{"compound": "AlNbO4 (aluminum niobium oxide)", "space_group": "Pbcn", "system": "Cl_{O} (next to 1 Al and 2 Nb), 1 in 32", "method": "PBEsol", "substitution energy [eV]": 4.12}